{"compound": "monoclinic NiMn(PO₄)₂", "space_group": "C2/m", "method": "r²SCAN", "ρ [g/cm³]": 4.12, "energy above the convex hull of competing phases [meV/atom]": 14}
{"compound": "trigonal Mg₃SbAs", "space_group": "P3m1", "method": "HSE06", "computed minimum direct band gap [eV]": 1.14}
{"compound": "YCo4", "space_group": "I4/mmm", "method": "r²SCAN", "net magnetic moment μ [μB per atom]": 1.32}
{"compound": "LiIr2Sn", "space_group": "Fm-3m", "method": "r²SCAN", "shear modulus μ [GPa]": 90, "elastic modulus [GPa]": 235}
{"compound": "Fe2TiO4", "space_group": "Imma", "method": "r²SCAN+U", "ρ [g/cm³]": 4.74, "energy above the convex hull of competing phases [meV/atom]": 22, "lab value": "Fe2TiO4 (ulvöspinel, Fd-3m): density 4.78 g/cm³"}
{"compound": "orthorhombic LaEr₃O₃N₂", "space_group": "Cmcm", "method": "GGA-PBE", "remark": "4f levels left out", "computed bandgap energy [eV]": 1.10}
{"compound": "cubic BaSrZr₂O₆", "space_group": "Fm3̄m", "method": "HSE06", "computed bandgap energy [eV]": 4.77}
{"compound": "tetragonal BeMnSiO₄", "space_group": "I4̄", "system": "double counting: following, kelvin: 600", "method": "PBEsol+DMFT at 600 K", "DMFT average long-lived local moment per Mn atom [μ_B]": 4.9}
{"compound": "tetragonal CsCoFeO₄", "space_group": "I4̄", "method": "r²SCAN+U+rVV10", "ρ [g/cm³]": 3.80}
{"compound": "monoclinic Rb₂SiOSe₂", "space_group": "C2/m", "method": "HSEsol", "enthalpy of formation [eV atom⁻¹]": -1.58}
{"compound": "trigonal KNi₂CrO₆", "space_group": "P3̄1m", "method": "r²SCAN+rVV10", "ρ [g/cm³]": 3.85, "energy above the convex hull of competing phases [meV/atom]": 111, "cohesion energy [eV atom⁻¹]": 4.73}
{"compound": "V4FePd5", "space_group": "P4/m", "method": "r²SCAN", "computed bandgap energy [eV]": 0.00}
{"compound": "Mn2Co4GaAl", "space_group": "P4/mmm", "method": "r²SCAN", "net magnetic moment μ [μB per atom]": 1.07}
{"compound": "cubic CsRb₂Bi", "space_group": "Fm3̄m", "method": "r²SCAN+rVV10", "ρ [g/cm³]": 4.73, "energy above the convex hull of competing phases [meV/atom]": -27, "cohesion energy [eV atom⁻¹]": 1.77}
{"compound": "Na2MgSc2S5", "space_group": "R3m", "method": "r²SCAN+rVV10", "mass fraction released as S in the first step [%]": 10.0}
{"compound": "rhombohedral Li₇N₂F", "space_group": "R3m", "method": "GGA-PBEsol", "net magnetic moment μ [μB per atom]": 0.00}
{"compound": "monoclinic PbBiVO₅", "space_group": "C2/m", "method": "HSE06", "computed bandgap energy [eV]": 3.69}
{"compound": "monoclinic Li₂WO₄·H₂O", "space_group": "P2/c", "method": "r²SCAN+rVV10", "enthalpy of formation [eV atom⁻¹]": -2.00}
{"compound": "tetragonal RbNaO", "space_group": "P4/nmm", "method": "r²SCAN+rVV10", "net magnetic moment μ [μB per atom]": 0.00}
{"compound": "rhombohedral TiNbCN", "space_group": "R3m", "method": "r²SCAN", "ρ [g/cm³]": 6.64, "energy above the convex hull of competing phases [meV/atom]": 74, "cohesion energy [eV atom⁻¹]": 7.10, "D(EF) [per eV per atom]": 0.33}
{"compound": "Rb2AgAsSe4", "space_group": "Fddd", "method": "GGA-PBE", "net magnetic moment μ [μB per atom]": 0.00}
{"compound": "orthorhombic ScPdZn₂", "space_group": "Cmcm", "method": "r²SCAN", "compression modulus [GPa]": 107}
{"compound": "beta-Mn2V2O7", "space_group": "C2/m", "method": "PBE+U", "enthalpy of formation [eV atom⁻¹]": -2.36}
{"compound": "cubic Eu₂CrTaO₆", "space_group": "Pn3̄", "method": "r²SCAN+U", "enthalpy of formation [eV atom⁻¹]": -3.17}
{"compound": "beta-Ga2Se3", "space_group": "Cc", "method": "QSGW", "computed bandgap energy [eV]": 2.90, "lab value": "band gap 1.98 eV (β, 300 K, electrical)"}
{"compound": "C15b GdMgNi₄", "method": "r²SCAN", "volume [Å³/atom]": 14.1}
{"compound": "monoclinic FrTlI₂Br₂", "space_group": "C2/c", "method": "r²SCAN+rVV10", "enthalpy of formation [eV atom⁻¹]": -0.94}
{"compound": "rhombohedral Na₂Ba₃C₆S₄", "space_group": "R3̄m", "method": "r²SCAN+rVV10", "ρ [g/cm³]": 3.53, "energy above the convex hull of competing phases [meV/atom]": 63, "cohesion energy [eV atom⁻¹]": 5.67, "D(EF) [per eV per atom]": 0.12}
{"compound": "monoclinic MnTi₂Cl₆", "space_group": "C2/m", "method": "r²SCAN+U+rVV10", "volume [Å³/atom]": 22.9}
{"compound": "K2CuFeF6", "space_group": "Fm-3m", "method": "r²SCAN", "computed minimum direct band gap [eV]": 0.06}
{"compound": "tetragonal In₂CrS₄", "space_group": "I4₁/amd", "system": "double counting: following, kelvin: 600", "method": "PBEsol+DMFT at 600 K, paramagnetic", "Eg (DMFT, paramagnetic) [eV]": 0.0, "largest screened local moment along one axis from paramagnetic DMFT [μ_B]": 3.9, "max. local √⟨m_z²⟩ (DMFT) [μ_B]": 4.02}
{"compound": "orthorhombic KNaB₂O₄", "space_group": "Pmn2₁", "method": "HSE06", "enthalpy of formation [eV atom⁻¹]": -2.31}